Relaxed structures from a DFT study of the Si vacancy at the C core of the 90° Shockley partial in SiC (F-43m)

They can include metastable forms and reference structures, such as a clean host or a free molecule. Learned potentials proposed many of the starting structures, and made any amorphous part.

The defect in the dipole's cell (C288Si287, charge -2), relaxed in r2SCAN:
575
Lattice="15.0888 -15.1411 0.0158 16.9147 15.1411 -0.0209 0 0 12.3218" pbc="T T T"
C 8.447 -7.867 0.008
Si 15.611 -7.252 0.005
C 15.643 -5.364 0.006
C 20.922 -5.392 0.009
Si 22.696 -4.783 0.027
Si 6.599 -4.693 0.007
Si 17.433 -4.735 0.007
C 22.736 -2.921 0.027
C 27.827 -2.899 0.012
C 6.522 -2.802 0.003
C 12.193 -2.819 0
C 17.532 -2.85 0.004
Si 2.87 -2.197 0.008
Si 14.036 -2.195 0.005
Si 19.342 -2.225 0.006
C 2.615 -0.309 0.031
C 14.296 -0.312 0.007
Si 0.809 0.321 0.003
Si 16.106 0.32 0
Si 6.05 0.361 0.015
C 16.286 2.21 0.002
Si 18.098 2.832 0.003
Si 23.57 2.761 0.027
Si 12.828 2.902 0.001
C 18.16 4.729 0.002
C 23.559 4.705 0.002
C 12.868 4.767 0.005
Si 19.961 5.343 0.005
Si 25.362 5.346 -0.008
Si 14.632 5.38 0.004
C 9.339 7.244 0.001
C 19.97 7.249 -0.001
C 14.635 7.257 0.005
Si 11.098 7.87 0.022
Si 16.4 7.888 -0.001
Si 21.758 7.885 0.002
C 16.36 9.775 -0.006
C 21.73 9.79 -0.008
Si 12.812 10.372 0.008
Si 18.124 10.407 -0.01
C 18.028 12.297 -0.018
Si 14.453 12.914 -0.017
Si 10.916 0.503 0.139
C 11.069 9.732 0.052
Si 24.472 -2.245 0.205
C 25.137 -0.44 0.523
Si 8.815 0.506 1.164
C 26.537 -0.458 1.306
C 9.408 -2.729 1.447
C 13.057 -12.931 1.54
Si 14.815 -12.296 1.546
C 14.742 -10.406 1.545
C 20.033 -10.371 1.53
Si 11.152 -9.778 1.544
Si 16.507 -9.773 1.546
C 11.142 -7.866 1.541
C 16.489 -7.89 1.545
C 21.776 -7.887 1.54
Si 18.26 -7.256 1.545
Si 12.937 -7.244 1.545
C 18.282 -5.385 1.546
C 7.549 -5.293 1.543
C 12.968 -5.345 1.546
Si 9.367 -4.657 1.505
Si 14.774 -4.726 1.547
C 20.126 -2.909 1.545
C 14.877 -2.836 1.55
Si 16.701 -2.205 1.544
Si 11.339 -2.148 1.527
C 22.163 -0.498 1.503
C 16.945 -0.321 1.534
Si 18.799 0.291 1.514
Si 30.162 0.314 1.511
C 3.263 2.227 1.531
C 13.651 2.222 1.542
C 18.981 2.19 1.533
C 8.451 2.318 1.466
Si 15.434 2.848 1.543
Si 20.833 2.775 1.536
Si 26.327 2.788 1.523
Si 4.984 2.902 1.515
Si 10.203 2.949 1.525
C 15.498 4.737 1.543
C 20.859 4.697 1.54
C 26.284 4.719 1.525
C 10.221 4.795 1.539
Si 6.699 5.402 1.508
Si 11.99 5.387 1.544
Si 17.281 5.363 1.541
C 17.291 7.257 1.539
C 22.672 7.25 1.542
Si 13.744 7.88 1.546
Si 19.073 7.885 1.537
C 13.708 9.755 1.546
C 19.04 9.784 1.533
Si 15.454 10.398 1.534
Si 20.819 10.428 1.531
C 15.365 12.284 1.52
Si 17.101 12.93 1.52
C 16.883 14.822 1.516
Si 23.545 -7.285 1.555
Si 7.546 -7.23 1.553
C 23.533 -5.443 1.567
Si 20.058 -4.765 1.551
Si 25.268 -4.795 1.631
C 3.823 -2.814 1.552
Si 21.907 -2.281 1.566
Si 26.92 -2.305 1.558
Si 5.607 -2.145 1.566
C 5.336 -0.258 1.612
C 11.758 -0.297 1.59
Si 3.48 0.342 1.562
Si 13.505 0.33 1.561
C 24.506 2.344 1.573
Si 22.668 5.314 1.557
C 11.987 7.246 1.554
C 25.218 -2.948 1.729
C 9.093 -0.276 2.892
Si 8.6 -2.102 3.02
C 29.261 -0.331 3.007
Si 21.468 0.208 3.003
Si 27.358 0.271 2.96
Si 7.58 2.947 3.014
C 7.581 4.798 3.043
Si 14.449 12.922 3.049
C 15.717 -12.928 3.085
Si 17.465 -12.289 3.09
C 12.058 -10.417 3.082
C 17.396 -10.407 3.085
Si 13.837 -9.782 3.084
Si 19.151 -9.764 3.081
C 8.446 -7.879 3.09
C 13.824 -7.886 3.084
C 19.129 -7.897 3.084
Si 15.608 -7.257 3.085
Si 20.894 -7.278 3.084
Si 10.238 -7.227 3.079
C 15.641 -5.369 3.085
C 20.894 -5.432 3.092
C 10.256 -5.298 3.068
Si 22.66 -4.839 3.105
Si 12.081 -4.701 3.086
Si 17.43 -4.739 3.086
Si 6.65 -4.638 3.089
C 22.637 -3.032 3.113
C 17.526 -2.855 3.085
C 27.838 -2.894 3.091
C 12.162 -2.803 3.096
C 6.644 -2.669 3.089
Si 2.862 -2.2 3.085
Si 14.026 -2.19 3.092
Si 19.33 -2.233 3.081
C 19.58 -0.351 3.073
C 2.623 -0.309 3.084
C 14.297 -0.307 3.114
Si 0.819 0.321 3.067
Si 10.867 0.349 3.092
Si 16.115 0.319 3.088
C 21.705 2.125 3.084
C 11.017 2.238 3.061
C 16.293 2.21 3.08
C 27.251 2.175 3.052
C 5.825 2.348 3.067
Si 23.572 2.668 3.143
Si 18.105 2.829 3.072
Si 29.035 2.819 3.055
Si 12.794 2.858 3.077
C 12.847 4.738 3.084
C 18.166 4.729 3.077
C 23.566 4.658 3.108
Si 19.968 5.343 3.076
Si 25.36 5.326 3.074
Si 9.344 5.402 3.075
Si 14.621 5.365 3.082
C 9.337 7.25 3.084
C 14.627 7.247 3.084
C 19.98 7.258 3.076
Si 11.102 7.857 3.097
Si 16.395 7.882 3.079
Si 21.774 7.898 3.078
C 11.082 9.702 3.118
C 16.356 9.77 3.074
C 21.762 9.827 3.07
Si 12.811 10.369 3.089
Si 18.12 10.404 3.07
C 18.022 12.294 3.061
Si 6.015 0.499 3.214
Si 24.289 -2.277 3.331
Si 8.107 0.51 4.25
C 23.715 -0.809 4.353
C 22.213 -0.532 4.54
C 8.441 2.319 4.55
C 13.042 -12.937 4.617
Si 14.808 -12.303 4.624
C 14.736 -10.412 4.626
C 20.031 -10.37 4.63
Si 11.149 -9.784 4.622
Si 16.504 -9.778 4.626
C 11.14 -7.872 4.618
C 16.485 -7.894 4.626
C 21.777 -7.889 4.624
Si 18.256 -7.262 4.624
Si 23.546 -7.282 4.641
Si 7.544 -7.235 4.629
Si 12.934 -7.249 4.622
C 12.968 -5.352 4.621
C 18.274 -5.391 4.628
C 7.548 -5.3 4.628
Si 20.049 -4.781 4.629
Si 9.362 -4.662 4.62
Si 14.773 -4.731 4.625
C 20.097 -2.924 4.635
C 3.805 -2.834 4.619
C 14.879 -2.843 4.626
C 9.4 -2.733 4.618
Si 21.867 -2.351 4.647
Si 26.942 -2.282 4.626
Si 16.698 -2.208 4.624
Si 5.572 -2.147 4.625
C 26.709 -0.388 4.553
C 16.939 -0.324 4.624
Si 3.417 0.333 4.643
Si 13.441 0.341 4.649
Si 18.761 0.298 4.6
Si 30.144 0.308 4.563
C 3.256 2.225 4.619
C 13.639 2.223 4.622
C 18.964 2.194 4.614
Si 15.431 2.845 4.617
Si 20.804 2.786 4.607
Si 26.333 2.796 4.623
Si 4.98 2.907 4.619
Si 10.197 2.903 4.599
C 15.496 4.734 4.621
C 20.85 4.703 4.618
C 26.282 4.709 4.612
C 10.217 4.766 4.61
Si 22.659 5.318 4.628
Si 6.7 5.398 4.595
Si 11.984 5.377 4.626
Si 17.281 5.36 4.617
C 11.983 7.24 4.637
C 17.29 7.253 4.617
C 22.668 7.251 4.619
Si 13.742 7.874 4.626
Si 19.071 7.88 4.615
C 13.708 9.747 4.625
C 19.035 9.777 4.609
Si 15.453 10.399 4.612
Si 20.812 10.418 4.608
C 15.363 12.288 4.597
Si 17.101 12.93 4.597
C 16.887 14.823 4.578
C 23.541 -5.44 4.651
Si 25.299 -4.827 4.682
C 25.297 -3.01 4.72
Si 11.295 -2.152 4.651
C 5.162 -0.284 4.68
C 11.575 -0.268 4.695
C 24.562 2.113 4.721
Si 24.968 0.234 5.054
C 7.825 -0.284 5.96
C 10.269 -5.326 6.148
Si 8.317 -2.137 6.091
C 19.593 -0.346 6.133
C 29.365 -0.337 6.12
Si 21.454 0.228 6.087
Si 27.562 0.256 6.082
C 21.685 2.142 6.146
C 5.876 2.253 6.143
Si 29.04 2.827 6.147
Si 7.59 2.933 6.102
C 7.581 4.785 6.129
Si 9.346 5.388 6.15
Si 18.123 10.406 6.149
C 18.027 12.297 6.142
Si 14.46 12.909 6.141
C 15.711 -12.929 6.166
Si 17.459 -12.288 6.169
C 12.056 -10.414 6.165
C 17.396 -10.402 6.167
Si 13.836 -9.78 6.166
Si 19.149 -9.746 6.163
C 8.443 -7.881 6.17
C 13.822 -7.884 6.165
C 19.135 -7.878 6.165
Si 15.607 -7.256 6.166
Si 20.906 -7.259 6.164
Si 10.239 -7.241 6.159
C 15.638 -5.367 6.168
C 20.921 -5.397 6.17
Si 22.698 -4.788 6.191
Si 6.598 -4.696 6.167
Si 12.088 -4.714 6.161
Si 17.428 -4.739 6.167
C 17.522 -2.853 6.171
C 22.731 -2.934 6.202
C 27.84 -2.91 6.169
C 6.522 -2.804 6.164
C 12.191 -2.823 6.162
Si 2.869 -2.198 6.168
Si 14.033 -2.197 6.165
Si 19.324 -2.232 6.163
Si 24.474 -2.217 6.215
C 2.615 -0.31 6.189
C 14.293 -0.314 6.166
Si 0.808 0.319 6.159
Si 16.099 0.319 6.154
Si 6.05 0.36 6.176
C 16.284 2.209 6.16
C 27.269 2.158 6.155
C 11.074 2.347 6.154
Si 23.54 2.738 6.208
Si 18.094 2.833 6.153
Si 12.828 2.902 6.162
C 18.159 4.728 6.159
C 23.552 4.675 6.175
C 12.868 4.767 6.167
Si 19.96 5.341 6.157
Si 25.351 5.325 6.154
Si 14.632 5.38 6.163
C 9.339 7.237 6.161
C 19.969 7.247 6.157
C 14.634 7.257 6.166
Si 11.1 7.859 6.184
Si 16.399 7.887 6.158
Si 21.758 7.881 6.157
C 11.076 9.712 6.212
C 16.359 9.775 6.154
C 21.73 9.787 6.15
Si 12.814 10.364 6.166
Si 10.916 0.502 6.299
C 25.151 -0.446 6.861
Si 8.815 0.505 7.325
C 26.639 -0.473 7.522
C 9.407 -2.73 7.608
C 8.451 2.317 7.627
C 13.057 -12.933 7.7
Si 14.815 -12.296 7.706
C 14.741 -10.406 7.705
C 20.033 -10.371 7.691
Si 11.131 -9.803 7.706
Si 16.508 -9.772 7.706
C 11.13 -7.883 7.703
C 16.491 -7.887 7.706
C 21.777 -7.887 7.701
Si 12.929 -7.253 7.706
Si 18.263 -7.252 7.705
Si 23.548 -7.289 7.714
Si 7.544 -7.231 7.712
C 12.963 -5.351 7.708
C 18.289 -5.374 7.707
C 23.539 -5.45 7.726
C 7.548 -5.295 7.703
Si 20.068 -4.756 7.708
Si 9.365 -4.659 7.666
Si 14.77 -4.73 7.709
C 20.141 -2.876 7.709
C 3.822 -2.814 7.712
C 14.871 -2.838 7.713
Si 21.927 -2.288 7.719
Si 26.941 -2.325 7.715
Si 16.691 -2.207 7.707
Si 5.606 -2.145 7.726
Si 11.337 -2.149 7.688
C 22.176 -0.392 7.669
C 16.923 -0.32 7.699
Si 3.479 0.341 7.722
Si 13.503 0.33 7.722
Si 18.749 0.304 7.676
Si 30.175 0.311 7.666
C 3.263 2.226 7.691
C 13.651 2.222 7.703
C 18.961 2.196 7.695
Si 26.267 2.725 7.702
Si 15.433 2.849 7.703
Si 20.802 2.795 7.696
Si 4.985 2.902 7.676
Si 10.204 2.948 7.686
C 15.498 4.737 7.703
C 20.85 4.706 7.701
C 26.247 4.671 7.691
C 10.222 4.794 7.701
Si 22.657 5.325 7.714
Si 6.7 5.402 7.669
Si 11.991 5.386 7.708
Si 17.281 5.364 7.7
C 11.987 7.246 7.721
C 17.291 7.257 7.699
C 22.668 7.254 7.7
Si 13.744 7.879 7.709
Si 19.073 7.885 7.696
C 13.708 9.753 7.71
C 19.039 9.784 7.692
Si 15.455 10.397 7.696
Si 20.818 10.428 7.69
C 15.367 12.282 7.683
Si 17.103 12.929 7.681
C 16.891 14.821 7.675
Si 25.277 -4.799 7.775
C 25.229 -2.957 7.834
C 5.335 -0.258 7.772
C 11.756 -0.298 7.75
C 24.381 2.124 7.805
Si 23.926 0.236 8.055
C 9.093 -0.276 9.053
Si 27.43 0.271 9.122
C 15.72 -12.927 9.244
Si 17.467 -12.287 9.25
C 12.057 -10.415 9.243
C 17.399 -10.404 9.245
Si 13.838 -9.78 9.244
Si 19.153 -9.761 9.241
C 8.443 -7.876 9.25
C 13.825 -7.884 9.244
C 19.133 -7.891 9.244
Si 15.61 -7.255 9.245
Si 20.898 -7.273 9.243
Si 10.237 -7.227 9.24
C 15.644 -5.367 9.246
C 20.902 -5.42 9.249
C 10.255 -5.298 9.229
Si 12.079 -4.701 9.247
Si 17.433 -4.735 9.247
Si 6.65 -4.636 9.249
C 17.53 -2.85 9.246
C 6.644 -2.667 9.249
Si 2.863 -2.2 9.246
Si 19.328 -2.227 9.246
Si 8.6 -2.101 9.18
C 2.624 -0.309 9.246
C 19.547 -0.339 9.227
C 29.299 -0.331 9.174
Si 0.821 0.321 9.229
Si 21.354 0.255 9.203
C 11.018 2.238 9.222
C 16.288 2.212 9.243
C 27.257 2.175 9.213
C 5.825 2.349 9.228
Si 18.097 2.835 9.241
Si 29.037 2.824 9.213
Si 7.581 2.947 9.175
Si 12.795 2.858 9.239
C 12.848 4.738 9.247
C 18.163 4.733 9.24
C 7.583 4.799 9.204
Si 19.963 5.349 9.243
Si 25.354 5.333 9.237
Si 9.345 5.403 9.236
Si 14.622 5.365 9.244
C 14.628 7.247 9.247
C 9.339 7.251 9.246
C 19.979 7.261 9.237
Si 16.395 7.882 9.241
Si 21.771 7.905 9.237
C 16.357 9.77 9.237
C 21.761 9.831 9.23
Si 18.12 10.404 9.232
C 18.023 12.294 9.223
Si 14.453 12.918 9.215
Si 22.67 -4.842 9.258
C 22.671 -3.021 9.261
C 27.838 -2.899 9.264
C 12.16 -2.803 9.258
Si 14.022 -2.19 9.255
C 14.291 -0.306 9.277
Si 10.867 0.349 9.253
Si 16.103 0.322 9.255
C 21.666 2.154 9.259
Si 23.537 2.768 9.327
C 23.547 4.695 9.276
Si 11.101 7.866 9.263
C 11.078 9.718 9.288
Si 12.814 10.369 9.256
Si 24.354 -2.338 9.414
Si 6.014 0.5 9.375
C 23.842 -0.504 9.903
Si 8.107 0.511 10.41
C 22.313 -0.507 10.586
C 26.75 -0.361 10.694
Si 30.155 0.311 10.732
C 8.441 2.319 10.71
C 16.893 14.824 10.745
C 13.05 -12.933 10.774
Si 14.814 -12.299 10.783
C 14.741 -10.407 10.785
C 20.032 -10.367 10.791
Si 11.156 -9.773 10.783
Si 16.508 -9.773 10.786
C 11.144 -7.864 10.779
C 16.49 -7.888 10.786
C 21.779 -7.884 10.783
Si 18.262 -7.255 10.785
Si 23.548 -7.278 10.801
Si 7.544 -7.226 10.79
Si 12.938 -7.244 10.783
C 18.285 -5.379 10.787
C 23.541 -5.432 10.81
C 7.548 -5.295 10.788
C 12.971 -5.348 10.782
Si 20.062 -4.767 10.789
Si 9.363 -4.659 10.781
Si 14.776 -4.728 10.786
C 20.13 -2.898 10.787
C 3.805 -2.832 10.781
C 14.882 -2.84 10.787
C 9.4 -2.731 10.779
Si 21.908 -2.333 10.787
Si 26.938 -2.257 10.793
Si 11.294 -2.151 10.813
Si 16.7 -2.205 10.788
Si 5.572 -2.145 10.786
C 5.162 -0.283 10.841
C 16.937 -0.321 10.786
Si 3.417 0.333 10.805
Si 13.44 0.342 10.813
Si 18.755 0.305 10.781
C 3.256 2.227 10.78
C 13.639 2.223 10.785
C 18.959 2.2 10.783
Si 15.431 2.846 10.783
Si 20.796 2.798 10.795
Si 26.349 2.821 10.778
Si 4.98 2.908 10.779
Si 10.197 2.904 10.76
C 15.496 4.735 10.784
C 20.848 4.713 10.787
C 26.289 4.727 10.771
C 10.217 4.768 10.772
Si 22.651 5.349 10.797
Si 6.702 5.401 10.755
Si 11.984 5.379 10.788
Si 17.281 5.361 10.782
C 11.983 7.245 10.8
C 17.291 7.254 10.78
C 22.664 7.269 10.781
Si 13.743 7.875 10.789
Si 19.072 7.881 10.779
C 13.709 9.748 10.791
C 19.036 9.778 10.771
Si 15.454 10.399 10.776
Si 20.813 10.42 10.77
C 15.363 12.289 10.763
Si 17.103 12.931 10.761
Si 25.288 -4.797 10.85
C 25.254 -2.946 10.913
C 11.574 -0.267 10.857
C 24.572 2.168 10.857
Si 24.994 0.295 11.099
C 7.825 -0.283 12.121
Si 27.554 0.281 12.24
C 15.712 -12.927 12.328
Si 17.46 -12.286 12.331
C 12.067 -10.402 12.324
C 17.397 -10.4 12.327
Si 13.844 -9.773 12.326
Si 19.15 -9.744 12.323
C 13.828 -7.878 12.325
C 19.136 -7.876 12.325
Si 20.907 -7.255 12.325
Si 10.245 -7.231 12.32
C 10.272 -5.32 12.308
Si 12.091 -4.71 12.322
Si 8.318 -2.136 12.253
C 19.637 -0.346 12.268
C 29.355 -0.332 12.287
Si 21.588 0.213 12.283
C 21.725 2.14 12.305
C 27.292 2.184 12.305
C 5.876 2.254 12.304
C 11.074 2.347 12.316
Si 29.057 2.839 12.302
Si 7.59 2.935 12.263
C 7.581 4.788 12.289
Si 9.346 5.392 12.311
